Simulation summary

YFe<sub>5</sub>Al<sub>7</sub> (Imm2)
functional: r²SCAN
average QTAIM atomic volume of Y: 14.8 Å³
average QTAIM atomic volume of Fe: 18.1 Å³
average QTAIM atomic volume of Al: 11.9 Å³

Ca4Ag3Sn (R-3m)
functional: r²SCAN
average QTAIM atomic volume of Ca: 15.1 Å³
average QTAIM atomic volume of Ag: 34.2 Å³
average QTAIM atomic volume of Sn: 43.6 Å³

MgMnFeO4 (P4122)
functional: r²SCAN+U
average QTAIM atomic volume of Mg: 5.3 Å³
average QTAIM atomic volume of Mn: 7.8 Å³
average QTAIM atomic volume of Fe: 7.6 Å³
average QTAIM atomic volume of O: 13.8 Å³

Ca2CoSi (R3m)
functional: r²SCAN+rVV10
average QTAIM atomic volume of Ca: 25.4 Å³
average QTAIM atomic volume of Co: 26.7 Å³
average QTAIM atomic volume of Si: 24.9 Å³

In4Sn3 (R-3m)
functional: r²SCAN
average QTAIM atomic volume of In: 27.5 Å³
average QTAIM atomic volume of Sn: 30.1 Å³

YGaSe<sub>2</sub> (R-3m)
functional: r²SCAN+rVV10
average QTAIM atomic volume of Y: 15.3 Å³
average QTAIM atomic volume of Ga: 22.3 Å³
average QTAIM atomic volume of Se: 33.3 Å³

Sr<sub>8</sub>Pd<sub>2</sub>Ga (Cm)
functional: r²SCAN
average QTAIM atomic volume of Sr: 31.9 Å³
average QTAIM atomic volume of Pd: 59.9 Å³
average QTAIM atomic volume of Ga: 63.2 Å³

La<sub>2</sub>CoSi<sub>3</sub> (Fmmm)
functional: r²SCAN
average QTAIM atomic volume of La: 22.2 Å³
average QTAIM atomic volume of Co: 18.1 Å³
average QTAIM atomic volume of Si: 21.8 Å³

NaMg<sub>4</sub>V<sub>3</sub>O<sub>12</sub> (I-42d)
functional: r²SCAN
average QTAIM atomic volume of Na: 7.8 Å³
average QTAIM atomic volume of Mg: 4.7 Å³
average QTAIM atomic volume of V: 7.3 Å³
average QTAIM atomic volume of O: 14.8 Å³

Y<sub>3</sub>Pt<sub>3</sub>Ga<sub>8</sub> (C2/m)
functional: r²SCAN
average QTAIM atomic volume of Y: 15.2 Å³
average QTAIM atomic volume of Pt: 24.7 Å³
average QTAIM atomic volume of Ga: 16.6 Å³

PbFCl-type EuBrF (P4/nmm)
functional: r²SCAN
average QTAIM atomic volume of Eu: 18.9 Å³
average QTAIM atomic volume of Br: 32.6 Å³
average QTAIM atomic volume of F: 13.1 Å³

Ba<sub>2</sub>Yb(BO<sub>3</sub>)<sub>2</sub>Cl (P2<sub>1</sub>/m)
functional: r²SCAN
average QTAIM atomic volume of Ba: 24.7 Å³
average QTAIM atomic volume of Yb: 12.0 Å³
average QTAIM atomic volume of B: 1.7 Å³
average QTAIM atomic volume of O: 15.3 Å³
average QTAIM atomic volume of Cl: 32.4 Å³

Sc<sub>3</sub>Au<sub>2</sub>Sn<sub>3</sub> (P-62m)
functional: r²SCAN
average QTAIM atomic volume of Sc: 11.7 Å³
average QTAIM atomic volume of Au: 26.6 Å³
average QTAIM atomic volume of Sn: 27.5 Å³

K<sub>2</sub>UGeO<sub>6</sub> (P4<sub>2</sub>/m)
functional: r²SCAN
average QTAIM atomic volume of K: 19.6 Å³
average QTAIM atomic volume of U: 14.8 Å³
average QTAIM atomic volume of Ge: 8.4 Å³
average QTAIM atomic volume of O: 16.7 Å³

La<sub>3</sub>MnPt<sub>8</sub> (R3m)
functional: r²SCAN
average QTAIM atomic volume of La: 19.4 Å³
average QTAIM atomic volume of Mn: 14.6 Å³
average QTAIM atomic volume of Pt: 19.9 Å³

Ca3CuAu (C2/m)
functional: r²SCAN
average QTAIM atomic volume of Ca: 19.2 Å³
average QTAIM atomic volume of Cu: 33.1 Å³
average QTAIM atomic volume of Au: 46.4 Å³

NaSrAg<sub>2</sub>Te<sub>4</sub> (I4mm)
functional: r²SCAN+rVV10
average QTAIM atomic volume of Na: 10.3 Å³
average QTAIM atomic volume of Ag: 21.2 Å³
average QTAIM atomic volume of Sr: 19.5 Å³
average QTAIM atomic volume of Te: 37.6 Å³

Ag4Ga3Al (C2/m)
functional: r²SCAN
average QTAIM atomic volume of Ag: 18.3 Å³
average QTAIM atomic volume of Ga: 16.5 Å³
average QTAIM atomic volume of Al: 12.4 Å³

PdPt<sub>4</sub>InGe (P4/mmm)
functional: r²SCAN
average QTAIM atomic volume of Pd: 15.5 Å³
average QTAIM atomic volume of Pt: 18.6 Å³
average QTAIM atomic volume of In: 13.3 Å³
average QTAIM atomic volume of Ge: 10.8 Å³

Tl<sub>8</sub>S<sub>3</sub>I<sub>2</sub> (C2/m)
functional: r²SCAN+rVV10
average QTAIM atomic volume of Tl: 33.9 Å³
average QTAIM atomic volume of S: 27.9 Å³
average QTAIM atomic volume of I: 46.8 Å³

Sc<sub>4</sub>GeTe<sub>2</sub>Se (P2/m)
functional: r²SCAN
average QTAIM atomic volume of Sc: 12.0 Å³
average QTAIM atomic volume of Ge: 31.9 Å³
average QTAIM atomic volume of Te: 37.2 Å³
average QTAIM atomic volume of Se: 30.4 Å³

La<sub>3</sub>Ag (P4/mmm)
functional: r²SCAN
average QTAIM atomic volume of La: 32.6 Å³
average QTAIM atomic volume of Ag: 31.2 Å³

NiCr<sub>2</sub>Ti<sub>3</sub>(PO<sub>4</sub>)<sub>6</sub> (P1)
functional: r²SCAN+U
average QTAIM atomic volume of Ni: 8.6 Å³
average QTAIM atomic volume of Cr: 11.9 Å³
average QTAIM atomic volume of Ti: 6.8 Å³
average QTAIM atomic volume of P: 2.8 Å³
average QTAIM atomic volume of O: 15.2 Å³

LaPtAl<sub>4</sub>Ge<sub>2</sub> (R-3m)
functional: r²SCAN
average QTAIM atomic volume of La: 23.1 Å³
average QTAIM atomic volume of Pt: 39.9 Å³
average QTAIM atomic volume of Al: 8.1 Å³
average QTAIM atomic volume of Ge: 34.2 Å³

CrTi<sub>3</sub>Sb<sub>2</sub>(PO<sub>4</sub>)<sub>6</sub> (P1)
functional: r²SCAN+U
average QTAIM atomic volume of Cr: 8.1 Å³
average QTAIM atomic volume of Ti: 7.2 Å³
average QTAIM atomic volume of Sb: 26.0 Å³
average QTAIM atomic volume of P: 2.8 Å³
average QTAIM atomic volume of O: 15.4 Å³

Ag<sub>3</sub>FePd<sub>3</sub>O<sub>8</sub> (C2/m)
functional: r²SCAN+U
average QTAIM atomic volume of Ag: 22.3 Å³
average QTAIM atomic volume of Fe: 8.0 Å³
average QTAIM atomic volume of Pd: 11.8 Å³
average QTAIM atomic volume of O: 12.0 Å³

LaAuGa (P-6m2)
functional: r²SCAN
average QTAIM atomic volume of La: 22.1 Å³
average QTAIM atomic volume of Au: 28.0 Å³
average QTAIM atomic volume of Ga: 20.8 Å³

Y3Ni2Pd (P4/mmm)
functional: r²SCAN
average QTAIM atomic volume of Y: 15.6 Å³
average QTAIM atomic volume of Ni: 23.1 Å³
average QTAIM atomic volume of Pd: 26.3 Å³

MnP-type iridium monosilicide
functional: r²SCAN
average QTAIM atomic volume of Ir: 19.3 Å³
average QTAIM atomic volume of Si: 9.0 Å³

Ba2PdCu (P21/m)
functional: r²SCAN
average QTAIM atomic volume of Ba: 32.0 Å³
average QTAIM atomic volume of Pd: 34.1 Å³
average QTAIM atomic volume of Cu: 28.5 Å³

VRh<sub>2</sub>Pd (P4/mmm)
functional: r²SCAN
average QTAIM atomic volume of V: 9.4 Å³
average QTAIM atomic volume of Rh: 15.3 Å³
average QTAIM atomic volume of Pd: 14.9 Å³

MgMnPt<sub>2</sub> (I4/mmm)
functional: r²SCAN
average QTAIM atomic volume of Mg: 5.0 Å³
average QTAIM atomic volume of Mn: 10.9 Å³
average QTAIM atomic volume of Pt: 22.3 Å³